Calculated properties

According to ωB97M-V/SMD//B3LYP-D4, H2PO4⁻ attack on a Si(OSiH3)2(OH)-OSiH3 cluster representing SiO2 with Si–O bond rupture in aqueous medium (3 added explicit waters, c(etchant) = 1 mol/L, along the associative path) (remark: this method missed its lab check) has an in vacuo electronic energy contribution to the free energy of activation at 25 °C of -133.1 kJ mol⁻¹, a solvation part of ΔG_act (continuum model, T = 25 °C) of 121.3 kJ mol⁻¹, a ZPE contribution to ΔG‡ at 25 °C of 4.4 kJ mol⁻¹, a thermal enthalpy term ΔH‡_therm of the Gibbs energy of activation at 25 °C of -4.9 kJ mol⁻¹ and a −TΔS‡ at 25 °C of 70.4 kJ mol⁻¹.
According to ωB97M-V/SMD//B3LYP-D4, the aqueous cleavage of the Ga-O bond of Ga(OH)2(H2O)-OZn(OH)(H2O)2 (a cluster model of an oxide of In, Ga, Zn or Sn, such as IGZO or ITO) by H2O2 (keeping its O-O bond) (with 3 extra explicit water molecules and 1 M etchant, route where the new group first attaches to the metal) (remark: this method missed its lab check; the metal has fewer neighbors than in many solids, so may react far more easily than its film; the metal may hold too few waters; ωB97M-V's barriers on metals are below measured ones; forms with a further bridge, which can be much lower, were left out) has an in vacuo electronic energy contribution to the free energy of activation at 25 °C of 208.5 kJ mol⁻¹, a solvation part of ΔG_act (continuum model, T = 25 °C) of -147.5 kJ mol⁻¹, a ZPE contribution to ΔG‡ at 25 °C of -9.2 kJ mol⁻¹, a thermal enthalpy term ΔH‡_therm of the Gibbs energy of activation at 25 °C of 4.1 kJ mol⁻¹ and a −TΔS‡ at 25 °C of -10.3 kJ mol⁻¹.
At the ωB97M-V/SMD//B3LYP-D4 level, Ge–Ge scission by HCl in aqueous media (germanium modeled as the Ge(GeH3)(OH)2–GeH3 cluster) (explicit solvation by 3 extra waters, 1 molar etchant in preassociated form, direct channel, not via an adduct) (remark: this method missed its lab check; ωB97M-V's barriers for Ge and SiGe are far above those from measured etch rates) shows an in vacuo electronic energy contribution to the free energy of activation at 25 °C of 121.9 kJ mol⁻¹, a solvation part of ΔG_act (continuum model, T = 25 °C) of 2.4 kJ mol⁻¹, a ZPE contribution to ΔG‡ at 25 °C of -3.2 kJ mol⁻¹, a thermal enthalpy term ΔH‡_therm of the Gibbs energy of activation at 25 °C of -6.7 kJ mol⁻¹ and a −TΔS‡ at 25 °C of 15.0 kJ mol⁻¹.
At the ωB97M-V/SMD//B3LYP-D4 level, the aqueous cleavage of the W-O bond of WO2(OH)-OWO2OH (a cluster model of WO3) by H2SO4 (3 further explicit waters, etchant at 1 mol/L, its parts already together, a path on which the metal first binds the new group) (remark: this method missed its lab check; a lower path may exist; the metal has fewer neighbors than in many solids, so may react far more easily than its film; the metal may hold too few waters; ωB97M-V's barriers on metals are below measured ones; forms with a further bridge, which can be much lower, were left out) shows an in vacuo electronic energy contribution to the free energy of activation at 25 °C of 78.1 kJ mol⁻¹, a solvation part of ΔG_act (continuum model, T = 25 °C) of -8.1 kJ mol⁻¹, a ZPE contribution to ΔG‡ at 25 °C of -14.7 kJ mol⁻¹, a thermal enthalpy term ΔH‡_therm of the Gibbs energy of activation at 25 °C of 2.6 kJ mol⁻¹ and a −TΔS‡ at 25 °C of -7.9 kJ mol⁻¹.
At the ωB97M-V/SMD//B3LYP-D4 level, the aqueous cleavage of the Si-As bond of SiH2(OH)-AsH2 (a cluster model of arsenic-doped silicon) by OH⁻ (3 added explicit waters, c(etchant) = 1 mol/L, along the associative path) (remark: this method missed its lab check) shows an in vacuo electronic energy contribution to the free energy of activation at 25 °C of 45.0 kJ mol⁻¹, a solvation part of ΔG_act (continuum model, T = 25 °C) of 3.7 kJ mol⁻¹, a ZPE contribution to ΔG‡ at 25 °C of -2.7 kJ mol⁻¹, a thermal enthalpy term ΔH‡_therm of the Gibbs energy of activation at 25 °C of -3.6 kJ mol⁻¹ and a −TΔS‡ at 25 °C of 10.0 kJ mol⁻¹.
At the ωB97M-V/SMD//B3LYP-D4 level, H2PO4⁻-assisted hydrolysis of the Si–N bond in Si(NHSiH3)2F-NHSiH3 (a silicon nitride cluster model) in aqueous solution (3 added explicit waters, c(etchant) = 1 mol/L, along the associative path) (remark: this method missed its lab check; ωB97M-V's Si-N barriers are far below those from measured etch rates) shows an in vacuo electronic energy contribution to the free energy of activation at 25 °C of -95.3 kJ mol⁻¹, a solvation part of ΔG_act (continuum model, T = 25 °C) of 76.1 kJ mol⁻¹, a ZPE contribution to ΔG‡ at 25 °C of 3.5 kJ mol⁻¹, a thermal enthalpy term ΔH‡_therm of the Gibbs energy of activation at 25 °C of -4.7 kJ mol⁻¹ and a −TΔS‡ at 25 °C of 67.5 kJ mol⁻¹.
At the ωB97M-V/SMD//B3LYP-D4 level, Cl⁻-induced Ga–N bond scission in the GaN model cluster Ga(OH)2(H2O)-NHGa(OH)2(H2O) in water (with 3 extra explicit water molecules and 1 M etchant, route where the new group first attaches to the metal) (remark: this method missed its lab check; the metal has fewer neighbors than in many solids, so may react far more easily than its film; the metal may hold too few waters; ωB97M-V's barriers on metals are below measured ones; forms with a further bridge, which can be much lower, were left out) shows an in vacuo electronic energy contribution to the free energy of activation at 25 °C of 55.8 kJ mol⁻¹, a solvation part of ΔG_act (continuum model, T = 25 °C) of 4.2 kJ mol⁻¹, a ZPE contribution to ΔG‡ at 25 °C of -7.5 kJ mol⁻¹, a thermal enthalpy term ΔH‡_therm of the Gibbs energy of activation at 25 °C of -0.5 kJ mol⁻¹ and a −TΔS‡ at 25 °C of 1.3 kJ mol⁻¹.
According to ωB97M-V/SMD//B3LYP-D4, aqueous-phase oxidation of the silicon–hydrogen bond in SiHF2-H by peroxyacetic acid (3 extra explicit H2O, [etchant] = 1 M, multistep oxidation pathway) (remark: this method missed its lab check) has an in vacuo electronic energy contribution to the free energy of activation at 25 °C of 42.6 kJ mol⁻¹, a solvation part of ΔG_act (continuum model, T = 25 °C) of -16.7 kJ mol⁻¹, a ZPE contribution to ΔG‡ at 25 °C of 2.0 kJ mol⁻¹, a thermal enthalpy term ΔH‡_therm of the Gibbs energy of activation at 25 °C of -1.6 kJ mol⁻¹ and a −TΔS‡ at 25 °C of 52.7 kJ mol⁻¹.
According to ωB97M-V/SMD//B3LYP-D4, H3O⁺-assisted Si–O bond scission of SiH3-OH by aqueous HF (associative route in 1 M pre-associated etchant with 3 extra explicit solvent waters) (remark: this method missed its lab check) has an in vacuo electronic energy contribution to the free energy of activation at 25 °C of -5.4 kJ mol⁻¹, a solvation part of ΔG_act (continuum model, T = 25 °C) of 0.1 kJ mol⁻¹, a ZPE contribution to ΔG‡ at 25 °C of 6.0 kJ mol⁻¹, a thermal enthalpy term ΔH‡_therm of the Gibbs energy of activation at 25 °C of 0.1 kJ mol⁻¹ and a −TΔS‡ at 25 °C of 44.7 kJ mol⁻¹.
According to ωB97M-V/SMD//B3LYP-D4, the reaction SiH(SiH3)(OH)-SiH3 + HF2⁻ (Si-Si cleavage, aqueous, Si cluster model) (3 added explicit waters, c(etchant) = 1 mol/L, along the associative path) (remark: this method missed its lab check) has an in vacuo electronic energy contribution to the free energy of activation at 25 °C of -92.2 kJ mol⁻¹, a solvation part of ΔG_act (continuum model, T = 25 °C) of 87.2 kJ mol⁻¹, a ZPE contribution to ΔG‡ at 25 °C of 9.6 kJ mol⁻¹, a thermal enthalpy term ΔH‡_therm of the Gibbs energy of activation at 25 °C of -2.3 kJ mol⁻¹ and a −TΔS‡ at 25 °C of 58.7 kJ mol⁻¹.
According to ωB97M-V/SMD//B3LYP-D4, the aqueous oxidation of the Si-Si bond of SiH2(OH)-Si(OH)3 (a cluster model of silicon) by H2O2 (3 further explicit waters, etchant at 1 mol/L, multistep oxidation) (remark: this method missed its lab check) has an in vacuo electronic energy contribution to the free energy of activation at 25 °C of -37.1 kJ mol⁻¹, a solvation part of ΔG_act (continuum model, T = 25 °C) of 58.9 kJ mol⁻¹, a ZPE contribution to ΔG‡ at 25 °C of 5.8 kJ mol⁻¹, a thermal enthalpy term ΔH‡_therm of the Gibbs energy of activation at 25 °C of -5.4 kJ mol⁻¹ and a −TΔS‡ at 25 °C of 64.1 kJ mol⁻¹.
According to ωB97M-V/SMD//B3LYP-D4, the scission of the Ga-N bond in [Ga(OH)3-NH2]⁻ (a model cluster for GaN in alkaline media) by HF2⁻ in aqueous solution (with 3 extra explicit water molecules and 1 M etchant, route where the new group first attaches to the metal) (remark: this method missed its lab check; continuum solvation is poor at so high a charge; the metal has fewer neighbors than in many solids, so may react far more easily than its film; the metal may hold too few waters; ωB97M-V's barriers on metals are below measured ones) has an in vacuo electronic energy contribution to the free energy of activation at 25 °C of 19.4 kJ mol⁻¹, a solvation part of ΔG_act (continuum model, T = 25 °C) of 9.9 kJ mol⁻¹, a ZPE contribution to ΔG‡ at 25 °C of -8.0 kJ mol⁻¹, a thermal enthalpy term ΔH‡_therm of the Gibbs energy of activation at 25 °C of 2.5 kJ mol⁻¹ and a −TΔS‡ at 25 °C of -7.9 kJ mol⁻¹.
According to ωB97M-V/SMD//B3LYP-D4, the aqueous cleavage of the Si-N bond of SiF3-NHSiH3 (a cluster model of silicon nitride) by F⁻ (1 further explicit water, etchant at 1 mol/L, associative path) (remark: this method missed its lab check; another path, with a much lower barrier, may be taken instead; with so few waters the separated reactants lie too high, so the etchant seems too reactive; ωB97M-V's Si-N barriers are far below those from measured etch rates) has an in vacuo electronic energy contribution to the free energy of activation at 25 °C of 93.1 kJ mol⁻¹, a solvation part of ΔG_act (continuum model, T = 25 °C) of -27.0 kJ mol⁻¹, a ZPE contribution to ΔG‡ at 25 °C of -4.6 kJ mol⁻¹, a thermal enthalpy term ΔH‡_therm of the Gibbs energy of activation at 25 °C of -6.5 kJ mol⁻¹ and a −TΔS‡ at 25 °C of 15.4 kJ mol⁻¹.
At the ωB97M-V/SMD//B3LYP-D4 level, Si-O cleavage by aqueous HF2⁻ etchant in a Si(OH)3-OB(OH)2 cluster model of BSG (borosilicate glass) (3 added explicit waters, c(etchant) = 1 mol/L, along the associative path) (remark: this method missed its lab check) shows an in vacuo electronic energy contribution to the free energy of activation at 25 °C of -126.3 kJ mol⁻¹, a solvation part of ΔG_act (continuum model, T = 25 °C) of 79.2 kJ mol⁻¹, a ZPE contribution to ΔG‡ at 25 °C of 17.7 kJ mol⁻¹, a thermal enthalpy term ΔH‡_therm of the Gibbs energy of activation at 25 °C of -7.6 kJ mol⁻¹ and a −TΔS‡ at 25 °C of 71.2 kJ mol⁻¹.
According to ωB97M-V/SMD//B3LYP-D4, the aqueous cleavage of the Ge-H bond of GeH(GeH3)2-H (a cluster model of germanium) by HF2⁻ with NH4⁺ (3 further explicit waters, etchant at 1 mol/L, its parts already together, direct path with no adduct) (remark: this method missed its lab check; ωB97M-V's barriers for Ge and SiGe are far above those from measured etch rates) has an in vacuo electronic energy contribution to the free energy of activation at 25 °C of 117.7 kJ mol⁻¹, a solvation part of ΔG_act (continuum model, T = 25 °C) of -35.1 kJ mol⁻¹, a ZPE contribution to ΔG‡ at 25 °C of -1.2 kJ mol⁻¹, a thermal enthalpy term ΔH‡_therm of the Gibbs energy of activation at 25 °C of 3.3 kJ mol⁻¹ and a −TΔS‡ at 25 °C of 46.7 kJ mol⁻¹.
At the ωB97M-V/SMD//B3LYP-D4 level, HF-promoted aqueous hydrolysis of the Si–H bond in a SiH(SiH3)2-H cluster representing silicon (3 added explicit waters, c(etchant) = 1 mol/L, along the associative path) (remark: this method missed its lab check) shows an in vacuo electronic energy contribution to the free energy of activation at 25 °C of 198.3 kJ mol⁻¹, a solvation part of ΔG_act (continuum model, T = 25 °C) of -113.3 kJ mol⁻¹, a ZPE contribution to ΔG‡ at 25 °C of -1.4 kJ mol⁻¹, a thermal enthalpy term ΔH‡_therm of the Gibbs energy of activation at 25 °C of 0.1 kJ mol⁻¹ and a −TΔS‡ at 25 °C of 50.6 kJ mol⁻¹.
At the ωB97M-V/SMD//B3LYP-D4 level, the aqueous cleavage of the Ge-O bond of Ge(GeH3)3-OH (a cluster model of germanium) by HF with H3O⁺ (associative route in 1 M pre-associated etchant with 3 extra explicit solvent waters) (remark: this method missed its lab check) shows an in vacuo electronic energy contribution to the free energy of activation at 25 °C of -110.5 kJ mol⁻¹, a solvation part of ΔG_act (continuum model, T = 25 °C) of 57.1 kJ mol⁻¹, a ZPE contribution to ΔG‡ at 25 °C of 8.1 kJ mol⁻¹, a thermal enthalpy term ΔH‡_therm of the Gibbs energy of activation at 25 °C of 2.2 kJ mol⁻¹ and a −TΔS‡ at 25 °C of 53.1 kJ mol⁻¹.
At the ωB97M-V/SMD//B3LYP-D4 level, F⁻-induced Si–Si bond scission in the silicon model cluster SiH2(OH)–Si(SiH3)3 in water (3 added explicit waters, c(etchant) = 1 mol/L, along the associative path) (remark: this method missed its lab check; B3LYP-D4 and ωB97M-V disagree, so the saddle may be misplaced) shows an in vacuo electronic energy contribution to the free energy of activation at 25 °C of -86.4 kJ mol⁻¹, a solvation part of ΔG_act (continuum model, T = 25 °C) of 82.4 kJ mol⁻¹, a ZPE contribution to ΔG‡ at 25 °C of 0.2 kJ mol⁻¹, a thermal enthalpy term ΔH‡_therm of the Gibbs energy of activation at 25 °C of 5.9 kJ mol⁻¹ and a −TΔS‡ at 25 °C of 40.9 kJ mol⁻¹.
According to ωB97M-V/SMD//B3LYP-D4, the wet-etch reaction in which OH⁻(aq) breaks the Si-Si bond of silicon native oxide modeled as a SiH(OSiH3)2-SiH3 cluster (3 added explicit waters, c(etchant) = 1 mol/L, along the associative path) (remark: this method missed its lab check; rough, as its top isn't a saddle) has an in vacuo electronic energy contribution to the free energy of activation at 25 °C of -24.5 kJ mol⁻¹, a solvation part of ΔG_act (continuum model, T = 25 °C) of 0.0 kJ mol⁻¹, a ZPE contribution to ΔG‡ at 25 °C of 10.0 kJ mol⁻¹, a thermal enthalpy term ΔH‡_therm of the Gibbs energy of activation at 25 °C of 0.3 kJ mol⁻¹ and a −TΔS‡ at 25 °C of 55.7 kJ mol⁻¹.
According to ωB97M-V/SMD//B3LYP-D4, the aqueous cleavage of the Si-Cl bond of Si(SiH3)3-Cl (a cluster model of silicon after a halogen's etch) by water (helped by H3PO4) (3 further explicit waters, etchant at 1 mol/L, associative path) (remark: this method missed its lab check) has an in vacuo electronic energy contribution to the free energy of activation at 25 °C of -3.3 kJ mol⁻¹, a solvation part of ΔG_act (continuum model, T = 25 °C) of -25.7 kJ mol⁻¹, a ZPE contribution to ΔG‡ at 25 °C of 8.7 kJ mol⁻¹, a thermal enthalpy term ΔH‡_therm of the Gibbs energy of activation at 25 °C of 0.7 kJ mol⁻¹ and a −TΔS‡ at 25 °C of 55.4 kJ mol⁻¹.
According to ωB97M-V/SMD//B3LYP-D4, acid hydrolysis of the Si–O bond in the SiO2 cluster model Si(OH)2F-OSiH3 by aqueous H3O⁺ (2 added explicit waters, c(etchant) = 1 mol/L, along the associative path) (remark: this method missed its lab check; probably too high, as the hydronium must stay beside the bond) has an in vacuo electronic energy contribution to the free energy of activation at 25 °C of -26.6 kJ mol⁻¹, a solvation part of ΔG_act (continuum model, T = 25 °C) of 45.0 kJ mol⁻¹, a ZPE contribution to ΔG‡ at 25 °C of 8.2 kJ mol⁻¹, a thermal enthalpy term ΔH‡_therm of the Gibbs energy of activation at 25 °C of -2.2 kJ mol⁻¹ and a −TΔS‡ at 25 °C of 53.9 kJ mol⁻¹.
According to ωB97M-V/SMD//B3LYP-D4, the aqueous cleavage of the Ge-H bond of GeH(GeH3)2-H (a cluster model of germanium) by water (3 further explicit waters, in pure water, direct path with no adduct) (remark: this method missed its lab check; ωB97M-V's barriers for Ge and SiGe are far above those from measured etch rates) has an in vacuo electronic energy contribution to the free energy of activation at 25 °C of 185.4 kJ mol⁻¹, a solvation part of ΔG_act (continuum model, T = 25 °C) of -34.9 kJ mol⁻¹, a ZPE contribution to ΔG‡ at 25 °C of -7.7 kJ mol⁻¹, a thermal enthalpy term ΔH‡_therm of the Gibbs energy of activation at 25 °C of -2.0 kJ mol⁻¹ and a −TΔS‡ at 25 °C of 48.4 kJ mol⁻¹.
According to ωB97M-V/SMD//B3LYP-D4, the aqueous cleavage of the Ge-H bond of GeH(GeH3)2-H (a cluster model of germanium) by HF2⁻ (6 further explicit waters, etchant at 1 mol/L, direct path with no adduct) (remark: this method missed its lab check; ωB97M-V's barriers for Ge and SiGe are far above those from measured etch rates) has an in vacuo electronic energy contribution to the free energy of activation at 25 °C of 101.1 kJ mol⁻¹, a solvation part of ΔG_act (continuum model, T = 25 °C) of -9.2 kJ mol⁻¹, a ZPE contribution to ΔG‡ at 25 °C of -4.0 kJ mol⁻¹, a thermal enthalpy term ΔH‡_therm of the Gibbs energy of activation at 25 °C of 5.8 kJ mol⁻¹ and a −TΔS‡ at 25 °C of 42.3 kJ mol⁻¹.
At the ωB97M-V/SMD//B3LYP-D4 level, Si-Si bond oxidation by H2O2 in water (silicon cluster model Si(OH)3-SiH3) (4 extra explicit H2O, [etchant] = 1 M, multistep oxidation pathway) (remark: this method missed its lab check) shows an in vacuo electronic energy contribution to the free energy of activation at 25 °C of 21.4 kJ mol⁻¹, a solvation part of ΔG_act (continuum model, T = 25 °C) of 13.8 kJ mol⁻¹, a ZPE contribution to ΔG‡ at 25 °C of 4.3 kJ mol⁻¹, a thermal enthalpy term ΔH‡_therm of the Gibbs energy of activation at 25 °C of -3.7 kJ mol⁻¹ and a −TΔS‡ at 25 °C of 60.1 kJ mol⁻¹.
According to ωB97M-V/SMD//B3LYP-D4, the aqueous cleavage of the Sn-O bond of Sn(CH3)(OH)2-OSn(OH)2CH3 (a cluster model of a tin-oxo resist) by acetic acid (3 further explicit waters, etchant at 1 mol/L, a path on which the metal first binds the new group) (remark: this method missed its lab check; rough, as its top isn't a saddle; the metal has fewer neighbors than in many solids, so may react far more easily than its film; the metal may hold too few waters; ωB97M-V's barriers on metals are below measured ones; forms with a further bridge, which can be much lower, were left out) has an in vacuo electronic energy contribution to the free energy of activation at 25 °C of 13.8 kJ mol⁻¹, a solvation part of ΔG_act (continuum model, T = 25 °C) of 13.5 kJ mol⁻¹, a ZPE contribution to ΔG‡ at 25 °C of -4.4 kJ mol⁻¹, a thermal enthalpy term ΔH‡_therm of the Gibbs energy of activation at 25 °C of 0.5 kJ mol⁻¹ and a −TΔS‡ at 25 °C of -1.5 kJ mol⁻¹.
According to ωB97M-V/SMD//B3LYP-D4, the aqueous cleavage of the Zr-O bond of Zr(OH)3-OZr(OH)3 (a cluster model of ZrO2) by NH3 (3 further explicit waters, etchant at 1 mol/L, a path on which the metal first binds the new group) (remark: this method missed its lab check; the metal has fewer neighbors than in many solids, so may react far more easily than its film; the metal may hold too few waters; ωB97M-V's barriers on metals are below measured ones; forms with a further bridge, which can be much lower, were left out) has an in vacuo electronic energy contribution to the free energy of activation at 25 °C of 85.7 kJ mol⁻¹, a solvation part of ΔG_act (continuum model, T = 25 °C) of -33.1 kJ mol⁻¹, a ZPE contribution to ΔG‡ at 25 °C of 5.6 kJ mol⁻¹, a thermal enthalpy term ΔH‡_therm of the Gibbs energy of activation at 25 °C of -5.6 kJ mol⁻¹ and a −TΔS‡ at 25 °C of 13.4 kJ mol⁻¹.
At the ωB97M-V/SMD//B3LYP-D4 level, the breaking of the Ge-H bond by aqueous OH⁻ in germanium modeled as the cluster GeH(GeH3)2-H (microsolvated by 4 additional H2O, c(etchant) = 1 mol/L, direct path without an adduct) (remark: this method missed its lab check; ωB97M-V's barriers for Ge and SiGe are far above those from measured etch rates) shows an in vacuo electronic energy contribution to the free energy of activation at 25 °C of 48.7 kJ mol⁻¹, a solvation part of ΔG_act (continuum model, T = 25 °C) of 21.5 kJ mol⁻¹, a ZPE contribution to ΔG‡ at 25 °C of -4.0 kJ mol⁻¹, a thermal enthalpy term ΔH‡_therm of the Gibbs energy of activation at 25 °C of 0.5 kJ mol⁻¹ and a −TΔS‡ at 25 °C of 52.8 kJ mol⁻¹.
At the ωB97M-V/SMD//B3LYP-D4 level, HF-mediated Si–O bond scission in the SiO2 model cluster Si(OSiH3)F2-OSiH3 in water (1 further explicit water, etchant at 1 mol/L, associative path) (remark: this method missed its lab check) shows an in vacuo electronic energy contribution to the free energy of activation at 25 °C of 8.7 kJ mol⁻¹, a solvation part of ΔG_act (continuum model, T = 25 °C) of -15.6 kJ mol⁻¹, a ZPE contribution to ΔG‡ at 25 °C of 7.6 kJ mol⁻¹, a thermal enthalpy term ΔH‡_therm of the Gibbs energy of activation at 25 °C of -2.4 kJ mol⁻¹ and a −TΔS‡ at 25 °C of 51.4 kJ mol⁻¹.
According to ωB97M-V/SMD//B3LYP-D4, the Si-N cleavage reaction in the SiN_x wet etch by aqueous H3PO4 (model cluster Si(NH2)F2-NHSiH3) (3 added explicit waters, c(etchant) = 1 mol/L, along the associative path) (remark: this method missed its lab check; probably overstates the barrier, as another protonated group would leave first; ωB97M-V's Si-N barriers are far below those from measured etch rates) has an in vacuo electronic energy contribution to the free energy of activation at 25 °C of 89.4 kJ mol⁻¹, a solvation part of ΔG_act (continuum model, T = 25 °C) of -33.4 kJ mol⁻¹, a ZPE contribution to ΔG‡ at 25 °C of -10.1 kJ mol⁻¹, a thermal enthalpy term ΔH‡_therm of the Gibbs energy of activation at 25 °C of 3.5 kJ mol⁻¹ and a −TΔS‡ at 25 °C of -9.2 kJ mol⁻¹.
According to ωB97M-V/SMD//B3LYP-D4, the Si–Si oxidation reaction between the HO2⁻ anion and the SiH2(OH)–SiF3 molecular cluster model of silicon in water (3 extra explicit H2O, [etchant] = 1 M, multistep oxidation pathway) (remark: this method missed its lab check) has an in vacuo electronic energy contribution to the free energy of activation at 25 °C of 40.5 kJ mol⁻¹, a solvation part of ΔG_act (continuum model, T = 25 °C) of -3.3 kJ mol⁻¹, a ZPE contribution to ΔG‡ at 25 °C of -2.8 kJ mol⁻¹, a thermal enthalpy term ΔH‡_therm of the Gibbs energy of activation at 25 °C of -2.1 kJ mol⁻¹ and a −TΔS‡ at 25 °C of 5.1 kJ mol⁻¹.
According to ωB97M-V/SMD//B3LYP-D4, the aqueous cleavage of the Si-Si bond of Si(OH)-Si across the dimer of a nine-atom cage cut from Si(100) and capped with H (a cluster model of silicon) by HF (3 added explicit waters, c(etchant) = 1 mol/L, along the associative path) (remark: this method missed its lab check) has an in vacuo electronic energy contribution to the free energy of activation at 25 °C of 39.4 kJ mol⁻¹, a solvation part of ΔG_act (continuum model, T = 25 °C) of -38.9 kJ mol⁻¹, a ZPE contribution to ΔG‡ at 25 °C of 6.3 kJ mol⁻¹, a thermal enthalpy term ΔH‡_therm of the Gibbs energy of activation at 25 °C of 1.1 kJ mol⁻¹ and a −TΔS‡ at 25 °C of 48.2 kJ mol⁻¹.
According to ωB97M-V/SMD//B3LYP-D4, the aqueous cleavage of the Si-Si bond of SiH2(OH)-SiH2BH3⁻ (a cluster model of boron-doped silicon) by OH⁻ (3 further explicit waters, etchant at 1 mol/L, associative path) (remark: this method missed its lab check; continuum solvation is poor at so high a charge; B3LYP-D4 and ωB97M-V disagree, so the saddle may be misplaced) has an in vacuo electronic energy contribution to the free energy of activation at 25 °C of 244.8 kJ mol⁻¹, a solvation part of ΔG_act (continuum model, T = 25 °C) of -224.7 kJ mol⁻¹, a ZPE contribution to ΔG‡ at 25 °C of 15.5 kJ mol⁻¹, a thermal enthalpy term ΔH‡_therm of the Gibbs energy of activation at 25 °C of -3.0 kJ mol⁻¹ and a −TΔS‡ at 25 °C of 58.9 kJ mol⁻¹.